Relaxed structures from a DFT study of As on O's site in In2O3 (Ia-3)

They can include metastable forms and reference structures, such as a clean host or a free molecule. Learned potentials proposed many of the starting structures, and made any amorphous part.

A periodic cell (AsIn64O95, charge +1), relaxed in HSE06:
160
Lattice="0 -10.157 -10.157 0 -10.157 10.157 -10.157 0 10.157" pbc="T T T"
In -2.216 -10.158 -7.667
In -0.032 -7.602 -7.282
O -0.965 -11.579 -6.464
O -1.459 -8.792 -6.105
In -0.007 -10.058 -5.183
In -2.604 -12.307 -5.147
In -0.003 -5.075 -5.037
O -1.48 -13.923 -4.147
O -3.67 -8.811 -4.112
O -1.39 -11.035 -3.851
O -4.11 -11.572 -3.734
O -0.98 -6.515 -3.728
In -2.2 -15.249 -2.554
In -2.878 -10.154 -2.555
In -2.196 -5.083 -2.53
In -5.056 -12.696 -2.185
In -0.018 -7.64 -2.201
O -3.644 -14.25 -1.394
O -6.415 -11.136 -1.426
O -1.379 -9.157 -1.43
O -4.124 -8.741 -1.348
O -0.964 -3.661 -1.328
O -1.422 -16.508 -0.971
O -0.856 -13.668 -1.045
O -3.642 -11.498 -0.966
O -1.422 -6.422 -0.968
In -7.604 -12.356 -0.008
In -5.076 -10.155 -0.005
In -2.566 -7.955 -0.013
In -5.053 -5.108 -0.004
In -0.002 -5.095 -0.009
In -2.551 -2.885 -0.007
In -2.599 -13.006 0.13
In -0.091 -10.134 0.098
O -1.431 -1.335 0.932
O -3.65 -16.584 0.975
O -6.496 -8.822 0.963
O -3.649 -6.422 0.972
O -1.517 -11.51 1.149
O -0.991 -18.882 1.32
O -6.034 -11.586 1.331
O -4.11 -3.662 1.346
O -4.133 -13.848 1.367
O -8.81 -11.131 1.413
O -3.741 -9.178 1.431
O -1.002 -8.718 1.357
O -6.409 -6.063 1.439
O -1.342 -4.109 1.416
O -1.347 -14.277 1.518
In -5.073 -7.619 2.195
In 0.001 -2.541 2.157
In -0.007 -12.702 2.305
In -7.266 -10.158 2.516
In -2.88 -5.076 2.529
In -2.896 -15.251 2.581
In -2.229 -10.134 2.611
In -5.063 -12.693 2.882
In -5.082 -2.551 2.892
O -6.401 -14.291 3.621
O -8.804 -9.14 3.606
O -1.341 -6.072 3.633
O -3.76 -0.95 3.624
O -4.121 -16.667 3.739
O -1.346 -16.206 3.689
O -9.192 -13.811 3.699
O -3.738 -11.136 3.687
O -6.044 -8.738 3.727
O -4.1 -6.492 3.736
O -6.41 -4.105 3.687
O -0.975 -11.573 3.826
O -3.667 -13.892 4.133
O -6.469 -11.499 4.074
O -1.414 -8.806 4.125
O -8.752 -6.417 4.133
O -3.655 -3.733 4.098
In -7.543 -13.069 4.994
In -7.591 -7.932 5.04
In -2.553 -17.429 5.088
In -5.081 -15.25 5.089
In -2.543 -12.362 5.121
In -5.06 -10.151 5.066
In -0.005 -10.154 5.123
In -2.542 -7.274 5.069
In -5.07 -5.07 5.083
In -7.613 -2.876 5.122
O -8.625 -11.39 5.896
O -3.644 -8.807 6.048
O -6.488 -6.411 6.042
O -6.513 -16.574 6.057
O -1.423 -13.897 6.08
O -8.776 -14.324 6.324
O -6.058 -13.816 6.425
O -4.128 -11.568 6.439
O -9.168 -8.709 6.386
O -0.968 -6.482 6.42
O -6.029 -3.66 6.441
O -6.429 -19.34 6.5
O -3.742 -16.21 6.508
O -6.378 -9.149 6.465
O -3.729 -6.041 6.497
O -1.352 -11.13 6.554
O -8.807 -4.109 6.558
In -10.133 -12.654 6.652
In -5.09 -17.775 7.275
In -5.058 -7.599 7.261
In -7.896 -10.076 7.516
In -7.296 -15.219 7.621
In -2.894 -10.152 7.631
In -7.265 -5.088 7.631
In -10.145 -17.746 7.971
In -5.096 -12.704 7.965
O -3.722 -14.261 8.733
O -6.57 -11.162 8.735
O -1.356 -9.138 8.732
O -8.804 -6.116 8.731
O -6.062 -16.662 8.811
O -8.828 -16.158 8.765
O -4.132 -8.74 8.806
O -6.041 -6.512 8.807
O -9.181 -1.407 8.829
As -9.737 -12.326 8.995
O -8.752 -8.937 9.149
O -8.738 -18.95 9.185
O -6.44 -13.93 9.209
O -3.724 -11.498 9.193
O -6.456 -3.746 9.193
In -10.155 -20.297 10.15
In -5.124 -10.15 10.141
In -2.554 -7.952 10.144
In -7.626 -7.316 10.138
In -7.599 -17.432 10.16
In -5.065 -5.103 10.153
In -10.153 -15.298 10.299
In -7.524 -12.496 10.323
O -6.53 -8.836 11.125
O -8.726 -3.752 11.095
O -8.714 -13.981 11.307
O -9.16 -16.721 11.523
O -6.031 -11.583 11.515
O -9.185 -6.531 11.473
O -3.763 -9.186 11.552
O -6.421 -6.079 11.554
O -8.823 -11.147 11.664
In -5.087 -7.628 12.349
In -7.29 -10.163 12.729
In -7.952 -5.09 12.652
In -7.93 -15.281 12.779
In -10.14 -7.641 13.032
O -8.823 -9.188 13.846
O -6.058 -8.739 13.887
O -9.182 -13.81 13.989
O -8.709 -6.443 14.21
O -6.495 -11.508 14.28
In -5.092 -10.147 15.239
In -7.618 -7.962 15.242
In -10.138 -5.156 15.159
O -8.733 -11.492 16.238
O -9.189 -8.714 16.593
In -10.154 -12.694 17.459
In -7.958 -10.149 17.787

A periodic cell (AsIn64O95, charge +2, net moment 1 μB), relaxed in HSE06:
160
Lattice="0 -10.157 -10.157 0 -10.157 10.157 -10.157 0 10.157" pbc="T T T"
In -2.193 -10.167 -7.608
In -0.015 -7.661 -7.259
O -0.976 -11.588 -6.418
O -1.431 -8.82 -6.043
In -2.541 -12.355 -5.075
In -5.065 -10.171 -5.074
In -0.018 -10.168 -5.082
O -1.421 -13.888 -4.095
O -3.651 -8.817 -4.109
O -4.106 -11.585 -3.735
O -1.344 -11.134 -3.65
O -0.996 -6.478 -3.739
In -0.003 -12.694 -2.867
In -2.195 -15.232 -2.554
In -2.888 -10.167 -2.544
In -2.224 -5.063 -2.539
In -0.025 -17.832 -2.219
In -5.075 -12.706 -2.197
In -0.01 -7.574 -2.205
O -1.366 -9.137 -1.453
O -3.712 -14.26 -1.415
O -6.418 -11.151 -1.419
O -1.047 -3.651 -1.35
O -0.919 -13.843 -1.316
O -4.119 -8.753 -1.335
O -1.459 -16.608 -0.997
O -3.64 -11.507 -0.972
O -1.456 -6.396 -0.974
In -0.093 -15.377 0.025
In -5.064 -15.228 -0.001
In -2.519 -13.041 -0.009
In -7.62 -12.377 0
In -5.079 -10.196 0.005
In -0.092 -10.082 -0.018
In -2.55 -7.972 -0.019
In -4.978 -5.251 0.035
In -0.023 -5.072 0.007
In -2.566 -2.876 0.022
O -3.64 -16.556 0.982
O -1.411 -11.498 0.975
O -6.495 -8.874 0.975
O -3.609 -6.464 1.014
O -1.44 -1.348 0.978
O -0.966 -18.915 1.342
O -0.995 -8.714 1.346
O -4.139 -3.685 1.337
O -1.269 -14.257 1.432
O -4.062 -13.81 1.36
O -6.057 -11.62 1.356
O -8.821 -11.15 1.419
O -3.733 -9.21 1.412
O -1.366 -4.105 1.424
O -6.404 -6.168 1.465
In -0.025 -12.667 2.222
In -5.052 -7.688 2.231
In -0.006 -2.546 2.197
In -7.286 -10.195 2.544
In -2.201 -10.142 2.549
In -2.874 -15.225 2.552
In -2.88 -5.072 2.572
In -5.074 -12.703 2.895
In 0 -7.605 2.883
In -5.081 -2.535 2.874
O -1.341 -16.208 3.646
O -3.731 -11.125 3.646
O -6.42 -14.269 3.742
O -9.183 -13.812 3.734
O -0.967 -11.566 3.74
O -8.813 -9.209 3.668
O -6.062 -8.759 3.733
O -4.105 -6.508 3.742
O -1.343 -6.048 3.658
O -6.42 -4.12 3.65
O -3.737 -0.977 3.655
O -4.097 -16.639 3.753
O -3.661 -13.884 4.132
O -6.491 -11.517 4.135
O -1.413 -8.809 4.106
O -8.77 -6.453 4.144
O -3.663 -3.73 4.106
In -2.539 -17.431 5.08
In -5.053 -15.228 5.105
In -0.026 -15.227 5.07
In -7.632 -13.039 5.096
In -2.52 -12.338 5.059
In -5.071 -10.138 5.056
In -7.613 -7.964 5.07
In -2.537 -7.27 5.079
In -5.074 -5.074 5.085
In -0.023 -5.075 5.06
In -7.619 -2.89 5.066
O -6.473 -16.622 5.989
O -1.434 -13.883 6.044
O -3.66 -8.802 6.044
O -6.506 -6.41 6.039
O -8.746 -11.509 6.057
O -4.072 -11.545 6.371
O -9.218 -8.701 6.399
O -0.972 -6.507 6.421
O -6.058 -3.653 6.418
O -6.423 -19.363 6.489
O -3.751 -16.202 6.524
O -8.833 -14.289 6.476
O -1.334 -11.12 6.492
O -6.42 -9.155 6.469
O -3.736 -6.04 6.497
O -8.827 -4.11 6.463
O -6.106 -13.847 6.63
In -5.064 -17.822 7.264
In -0.01 -12.702 7.271
In -5.08 -7.594 7.27
In -7.376 -15.448 7.46
In -7.996 -10.071 7.527
In -2.846 -10.11 7.589
In -7.28 -5.071 7.609
In -4.985 -12.587 7.886
O -6.313 -10.991 8.61
O -8.851 -16.291 8.736
O -3.877 -14.237 8.75
O -1.331 -9.2 8.747
O -8.833 -6.022 8.731
O -6.061 -16.689 8.781
O -9.258 -11.406 8.767
O -4.061 -8.691 8.802
O -6.054 -6.493 8.814
O -9.189 -1.458 8.808
O -8.734 -19.018 9.174
O -3.629 -11.472 9.164
O -8.73 -8.793 9.195
O -6.488 -3.747 9.185
As -7.286 -14.053 9.841
In -7.6 -11.661 10.115
In -7.619 -17.517 10.169
In -4.973 -10.059 10.162
In -2.522 -7.957 10.183
In -7.622 -7.242 10.159
In -10.155 -0.031 10.158
O -8.585 -14.164 11.055
O -6.503 -8.791 11.115
O -8.75 -3.748 11.129
O -9.184 -16.73 11.513
O -5.967 -11.415 11.524
O -9.19 -6.493 11.503
O -8.858 -11.082 11.643
O -3.712 -9.135 11.61
O -6.413 -6.019 11.594
In -5.076 -7.576 12.366
In -7.962 -5.074 12.713
In -7.918 -15.383 12.796
In -7.231 -10.098 12.76
O -9.168 -13.844 13.802
O -8.813 -9.18 13.811
O -6.023 -8.716 13.906
O -6.495 -11.511 14.256
O -8.737 -6.423 14.275
In -10.151 -10.152 15.238
In -7.627 -7.989 15.22
O -8.739 -11.512 16.19
O -9.174 -8.75 16.573
In -7.953 -10.192 17.77

A periodic cell (AsIn64O95, charge +3), relaxed in HSE06:
160
Lattice="0 -10.157 -10.157 0 -10.157 10.157 -10.157 0 10.157" pbc="T T T"
In -2.216 -10.191 -7.616
O -0.981 -11.588 -6.42
O -1.447 -8.84 -6.011
In -2.554 -12.368 -5.073
In -0.014 -10.202 -5.045
O -1.418 -13.896 -4.058
O -3.699 -8.85 -4.099
O -1.009 -6.506 -3.874
O -4.116 -11.59 -3.731
O -1.367 -11.134 -3.66
In -2.188 -5.074 -2.588
In -2.16 -15.254 -2.496
In -2.904 -10.158 -2.538
In -0.056 -17.808 -2.169
In -5.086 -12.687 -2.192
In -0.011 -7.601 -2.229
O -3.622 -14.24 -1.357
O -0.727 -13.871 -1.363
O -6.434 -11.109 -1.423
O -1.365 -9.17 -1.446
O -0.949 -3.652 -1.398
O -4.125 -8.726 -1.342
O -3.685 -11.488 -0.967
O -1.41 -6.413 -1.039
O -1.463 -16.658 -0.86
In -7.612 -12.341 -0.011
In -5.093 -10.136 -0.003
In -0.03 -10.143 -0.028
In -2.531 -7.947 -0.028
In -5.018 -5.079 -0.008
In -2.511 -2.883 -0.016
In -2.667 -12.975 0.103
O -3.627 -16.574 0.995
In -0.703 -15.949 1.007
O -1.458 -11.456 0.967
O -6.478 -8.803 0.991
O -3.63 -6.419 0.968
O -1.417 -1.328 0.971
O -0.979 -18.846 1.349
O -6.055 -11.56 1.338
O -0.96 -8.733 1.334
O -4.077 -3.658 1.341
O -4.239 -13.82 1.366
O -8.815 -11.097 1.41
O -3.728 -9.17 1.407
O -6.383 -6.024 1.424
O -1.324 -4.107 1.391
O -1.557 -14.081 1.577
In -5.027 -7.627 2.213
In -0.136 -12.623 2.274
In -7.252 -10.163 2.537
In -2.851 -5.071 2.541
In -3.096 -15.19 2.632
In -2.22 -10.096 2.558
In -7.822 -5.334 2.763
In -5.132 -12.667 2.908
In -5.067 -2.556 2.857
In -10.086 -7.833 3.023
O -1.231 -16.211 3.218
O -6.432 -14.285 3.667
O -9.19 -13.818 3.727
O -3.739 -11.121 3.651
O -8.767 -9.289 3.746
O -6.045 -8.724 3.74
O -4.082 -6.494 3.745
O -1.33 -6.036 3.692
O -6.399 -4.141 3.705
O -3.751 -0.987 3.655
O -4.102 -16.694 3.778
O -1.001 -11.539 3.78
O -6.496 -11.491 4.118
O -1.413 -8.788 4.112
O -3.646 -3.74 4.106
O -3.722 -13.874 4.167
O -8.765 -6.507 4.243
In -0.031 -15.234 4.99
In -2.602 -17.503 5.106
In -10.138 -15.236 5.087
In -5.109 -15.249 5.111
In -7.615 -13.041 5.055
In -2.563 -12.332 5.092
In -5.066 -10.144 5.079
In -0.008 -10.132 5.096
In -7.576 -8.012 5.149
In -2.527 -7.263 5.094
In -5.019 -5.074 5.118
In -7.587 -2.888 5.07
In -5.102 -0.031 5.072
O -1.407 -13.907 5.962
O -8.711 -11.495 6.029
O -6.464 -6.424 6.047
O -6.511 -16.597 6.051
O -3.645 -8.806 6.058
O -6.029 -13.793 6.421
O -4.106 -11.568 6.418
O -9.204 -8.741 6.433
O -8.812 -4.113 6.381
O -6.035 -3.661 6.432
O -6.445 -19.355 6.48
O -3.756 -16.23 6.512
O -8.782 -14.261 6.483
O -1.342 -11.139 6.504
O -6.403 -9.193 6.523
O -0.949 -6.484 6.497
O -3.701 -6.047 6.542
In -10.128 -12.647 7.179
In -5.109 -17.802 7.28
In -5.065 -7.613 7.28
In -7.189 -15.202 7.57
In -2.889 -10.177 7.61
In -7.971 -10.121 7.615
In -7.275 -5.08 7.587
In -5.034 -12.698 7.956
O -3.698 -14.268 8.716
O -9.236 -11.49 8.75
O -6.427 -11.134 8.688
O -1.363 -9.215 8.747
O -8.813 -6.037 8.688
O -6.091 -16.652 8.814
O -8.818 -15.932 8.793
O -4.153 -8.781 8.808
O -6.047 -6.501 8.816
O -9.185 -1.376 8.793
O -8.759 -18.851 9.17
O -6.425 -13.897 9.208
O -3.657 -11.507 9.192
O -8.756 -8.797 9.199
O -6.475 -3.734 9.166
As -9.432 -14.47 9.685
In -7.608 -12.325 10.011
In -2.644 -8.075 10.145
In -10.141 -5.064 10.122
In -5.096 -5.101 10.148
In -10.156 -20.303 10.163
In -7.559 -17.441 10.182
In -5.112 -10.196 10.154
In -7.627 -7.278 10.152
O -6.535 -8.858 11.124
O -8.721 -3.72 11.111
O -6.091 -11.625 11.465
O -8.83 -11.366 11.533
O -9.187 -6.48 11.48
O -3.77 -9.222 11.59
O -6.412 -6.085 11.587
O -9.013 -16.866 11.684
In -10.147 -2.536 12.345
In -5.109 -7.656 12.358
In -7.299 -10.215 12.673
In -7.965 -5.081 12.684
In -10.15 -7.605 13.025
O -9.152 -13.937 13.619
O -8.828 -9.232 13.769
O -6.064 -8.768 13.884
O -6.501 -11.536 14.227
O -8.737 -6.441 14.257
In -7.626 -7.983 15.209
O -8.735 -11.511 16.169
O -9.199 -8.728 16.584
In -10.14 -12.691 17.397
In -7.971 -10.151 17.76

A periodic cell (AsIn64O95, charge +5), relaxed in HSE06:
160
Lattice="0 -10.157 -10.157 0 -10.157 10.157 -10.157 0 10.157" pbc="T T T"
In -2.208 -10.186 -7.605
O -0.976 -11.603 -6.385
O -1.431 -8.826 -6.025
In -0.008 -10.179 -5.056
In -2.543 -12.363 -5.039
O -3.667 -8.853 -4.1
O -0.998 -6.496 -3.881
O -1.385 -13.885 -3.832
O -4.095 -11.586 -3.719
O -1.34 -11.126 -3.647
In -2.216 -5.055 -2.583
In -2.26 -15.339 -2.506
In -2.894 -10.152 -2.531
In -0.012 -17.813 -2.182
In -5.107 -12.676 -2.21
In -0.016 -7.588 -2.242
O -1.354 -9.162 -1.451
O -6.449 -11.12 -1.418
O -1.046 -3.649 -1.383
O -3.548 -14.207 -1.326
O -4.125 -8.711 -1.334
O -3.722 -11.46 -0.972
O -1.443 -6.403 -1.049
O -1.356 -16.502 -0.835
In -7.62 -12.352 -0.002
In -10.149 -10.148 0.013
In -5.118 -10.122 -0.004
In -0.046 -10.114 -0.017
In -2.523 -7.96 -0.021
In -4.948 -5.181 0.038
In -0.013 -5.07 -0.022
In -2.541 -2.859 0.012
In -2.817 -12.89 0.206
O -1.445 -11.47 0.946
O -3.639 -16.566 0.966
In -0.613 -15.868 1.018
O -6.475 -8.797 0.998
O -3.584 -6.442 1.011
O -1.427 -1.325 0.988
O -0.972 -18.856 1.347
O -6.06 -11.559 1.345
O -0.963 -8.723 1.337
O -4.116 -3.674 1.339
O -1.579 -14.097 1.446
O -4.293 -13.835 1.393
O -8.821 -11.109 1.423
O -3.727 -9.181 1.404
O -6.377 -6.023 1.384
O -1.346 -4.1 1.404
In -0.084 -12.672 2.205
In -5.025 -7.643 2.23
In -7.261 -10.169 2.539
In -3.067 -15.201 2.6
In -2.204 -10.103 2.553
In -2.84 -5.066 2.574
In -5.143 -12.658 2.929
In -5.054 -2.56 2.897
In -10.073 -7.813 3.001
O -1.192 -16.161 3.175
O -3.733 -11.122 3.629
O -6.432 -14.289 3.701
O -0.974 -11.553 3.725
O -8.766 -9.279 3.743
O -6.049 -8.727 3.738
O -4.091 -6.487 3.745
O -1.329 -6.026 3.728
O -6.405 -4.129 3.664
O -3.737 -0.993 3.668
O -4.055 -16.697 3.764
O -9.205 -13.822 3.76
O -3.689 -13.868 4.136
O -6.499 -11.491 4.136
O -1.406 -8.792 4.108
O -3.61 -3.747 4.148
O -8.743 -6.468 4.168
In -0.002 -15.223 5.01
In -7.609 -13.045 5.049
In -2.516 -12.323 5.049
In -2.574 -17.501 5.106
In -10.137 -15.263 5.11
In -5.042 -15.24 5.074
In -5.054 -10.123 5.051
In -7.586 -7.98 5.122
In -2.541 -7.279 5.078
In -5.07 -5.082 5.094
In -7.613 -2.887 5.065
In -5.087 -0.034 5.079
O -6.425 -16.648 5.959
O -1.419 -13.901 5.984
O -8.686 -11.496 6.05
O -3.652 -8.793 6.052
O -6.49 -6.423 6.058
O -4.056 -11.527 6.361
O -9.2 -8.737 6.428
O -8.823 -4.107 6.439
O -6.044 -3.66 6.419
O -6.427 -19.358 6.488
O -3.74 -16.215 6.514
O -8.764 -14.316 6.488
O -6 -13.807 6.472
O -1.323 -11.119 6.491
O -6.403 -9.197 6.513
O -0.979 -6.498 6.513
O -3.752 -6.063 6.524
In -10.082 -12.608 7.163
In -5.064 -17.823 7.261
In -0.001 -12.692 7.258
In -5.095 -7.623 7.282
In -7.126 -15.338 7.405
In -7.958 -10.112 7.598
In -2.841 -10.12 7.583
In -7.29 -5.079 7.599
In -4.971 -12.601 7.854
O -3.888 -14.232 8.732
O -6.377 -11.171 8.672
O -8.832 -6.054 8.712
O -6.041 -16.574 8.782
O -8.761 -16.097 8.793
O -9.268 -11.579 8.813
O -1.349 -9.142 8.755
O -4.104 -8.736 8.807
O -6.064 -6.504 8.821
O -9.206 -1.399 8.808
O -7.412 -13.916 9.133
O -8.731 -18.892 9.162
As -9.115 -14.413 9.225
O -3.624 -11.477 9.155
O -8.732 -8.845 9.186
O -6.455 -3.736 9.166
In -7.568 -12.065 10.144
In -7.542 -17.461 10.168
In -5.032 -10.146 10.153
In -2.591 -8.018 10.165
In -7.638 -7.287 10.162
In -5.117 -5.112 10.151
O -9.118 -14.286 10.983
O -6.514 -8.865 11.106
O -8.735 -3.733 11.122
O -6.014 -11.587 11.477
O -9.199 -6.488 11.49
O -9.035 -16.892 11.619
O -8.826 -11.234 11.578
O -3.74 -9.193 11.596
O -6.42 -6.091 11.603
In -5.094 -7.645 12.354
In -10.152 -2.539 12.357
In -7.261 -10.167 12.714
In -7.971 -5.088 12.697
In -7.883 -15.374 12.79
In -10.148 -7.606 13.039
O -9.16 -13.869 13.736
O -8.815 -9.21 13.78
O -6.034 -8.76 13.885
O -6.493 -11.528 14.235
O -8.732 -6.439 14.279
In -10.146 -10.148 15.231
In -7.62 -8.01 15.198
O -8.734 -11.507 16.181
O -9.183 -8.724 16.574
In -7.971 -10.168 17.757

A periodic cell (AsIn64O95, charge +4, net moment 1 μB), relaxed in HSE06:
160
Lattice="0 -10.157 -10.157 0 -10.157 10.157 -10.157 0 10.157" pbc="T T T"
In -2.208 -10.185 -7.606
O -0.975 -11.605 -6.386
O -1.43 -8.829 -6.027
In -0.008 -10.181 -5.056
In -2.542 -12.364 -5.04
O -3.665 -8.852 -4.103
O -0.998 -6.497 -3.877
O -1.387 -13.886 -3.835
O -4.094 -11.586 -3.722
O -1.339 -11.126 -3.647
In -2.216 -5.055 -2.583
In -2.262 -15.339 -2.508
In -2.893 -10.151 -2.532
In -0.013 -17.811 -2.185
In -5.106 -12.677 -2.213
In -0.016 -7.588 -2.243
O -1.353 -9.162 -1.452
O -6.447 -11.12 -1.421
O -1.044 -3.648 -1.382
O -3.554 -14.204 -1.33
O -4.123 -8.71 -1.335
O -3.72 -11.458 -0.974
O -1.444 -6.402 -1.048
O -1.357 -16.5 -0.845
In -7.62 -12.353 -0.004
In -10.148 -10.147 0.012
In -5.117 -10.123 -0.006
In -0.045 -10.115 -0.017
In -2.521 -7.959 -0.022
In -4.947 -5.181 0.035
In -0.013 -5.07 -0.023
In -2.54 -2.858 0.01
In -2.815 -12.89 0.203
O -1.445 -11.468 0.945
O -3.638 -16.564 0.964
In -0.617 -15.874 1.017
O -6.474 -8.799 0.996
O -3.583 -6.441 1.01
O -1.426 -1.324 0.987
O -0.971 -18.855 1.344
O -6.06 -11.56 1.342
O -0.963 -8.722 1.336
O -4.114 -3.673 1.336
O -1.577 -14.096 1.446
O -4.292 -13.834 1.391
O -8.82 -11.11 1.422
O -3.727 -9.181 1.403
O -6.374 -6.024 1.382
O -1.344 -4.099 1.405
In -0.083 -12.673 2.204
In -5.025 -7.642 2.228
In -7.261 -10.169 2.537
In -3.065 -15.2 2.6
In -2.204 -10.104 2.551
In -2.839 -5.065 2.572
In -5.143 -12.657 2.926
In -5.054 -2.56 2.894
In -10.072 -7.814 3
O -1.192 -16.161 3.186
O -3.733 -11.122 3.627
O -6.431 -14.287 3.698
O -0.973 -11.553 3.725
O -8.765 -9.282 3.742
O -6.049 -8.726 3.737
O -4.091 -6.488 3.744
O -1.328 -6.027 3.723
O -6.402 -4.129 3.66
O -3.737 -0.993 3.666
O -4.058 -16.696 3.763
O -9.204 -13.821 3.759
O -3.689 -13.867 4.135
O -6.499 -11.49 4.134
O -1.406 -8.793 4.106
O -3.609 -3.748 4.146
O -8.742 -6.468 4.168
In -0.005 -15.223 5.007
In -7.609 -13.045 5.049
In -2.515 -12.324 5.048
In -5.054 -10.123 5.05
In -2.572 -17.499 5.102
In -10.138 -15.262 5.108
In -5.042 -15.239 5.072
In -7.585 -7.979 5.121
In -2.541 -7.28 5.076
In -5.071 -5.082 5.092
In -7.614 -2.887 5.062
In -5.086 -0.033 5.077
O -6.427 -16.648 5.956
O -1.42 -13.9 5.985
O -8.686 -11.497 6.051
O -3.651 -8.794 6.05
O -6.491 -6.422 6.057
O -4.056 -11.527 6.359
O -9.198 -8.739 6.427
O -8.824 -4.107 6.437
O -6.045 -3.659 6.416
O -6.425 -19.358 6.487
O -3.742 -16.216 6.512
O -8.766 -14.316 6.486
O -6.002 -13.807 6.469
O -1.321 -11.119 6.491
O -6.402 -9.197 6.512
O -0.98 -6.499 6.504
O -3.754 -6.063 6.521
In -10.084 -12.61 7.164
In -5.063 -17.822 7.259
In 0 -12.693 7.258
In -5.095 -7.622 7.282
In -7.128 -15.339 7.403
In -7.956 -10.113 7.598
In -2.84 -10.12 7.582
In -7.292 -5.078 7.597
In -4.97 -12.602 7.852
O -3.886 -14.232 8.729
O -6.377 -11.172 8.671
O -8.832 -6.054 8.711
O -6.041 -16.575 8.78
O -8.762 -16.101 8.791
O -9.269 -11.58 8.814
O -1.347 -9.143 8.753
O -4.104 -8.736 8.806
O -6.064 -6.505 8.819
O -9.205 -1.399 8.807
O -7.416 -13.919 9.13
O -8.729 -18.893 9.158
As -9.12 -14.417 9.224
O -3.623 -11.476 9.153
O -8.732 -8.845 9.185
O -6.458 -3.736 9.164
In -7.567 -12.071 10.143
In -5.117 -5.112 10.149
In -7.541 -17.462 10.166
In -5.032 -10.146 10.152
In -2.59 -8.015 10.162
In -7.637 -7.288 10.16
O -9.117 -14.29 10.983
O -6.514 -8.865 11.105
O -8.734 -3.733 11.121
O -6.014 -11.588 11.475
O -9.198 -6.489 11.488
O -9.031 -16.895 11.618
O -8.826 -11.233 11.577
O -3.74 -9.192 11.594
O -6.42 -6.09 11.601
In -5.094 -7.644 12.353
In -10.151 -2.539 12.357
In -7.262 -10.167 12.712
In -7.97 -5.088 12.695
In -7.882 -15.375 12.788
In -10.148 -7.605 13.036
O -9.156 -13.867 13.736
O -8.816 -9.209 13.778
O -6.035 -8.76 13.884
O -6.493 -11.528 14.233
O -8.732 -6.438 14.276
In -10.146 -10.148 15.23
In -7.62 -8.01 15.196
O -8.732 -11.506 16.18
O -9.183 -8.722 16.571
In -7.97 -10.167 17.756
